DFT results

Pd2NiAu (11-20) surface in R-3m, #166, 8.3 Å thick film by HSE12s → electronic DOS in a window of about ±0.2 eV centered on the Fermi energy 0.249 states/eV per atom, spin polarisation of the electronic states near the Fermi level -23.69 %, largest local spin magnetic moment μ_spin 1.642 μ_B
HfTa2Nb2 in R-3m by WC → formation energy from the elements 0.03 eV per atom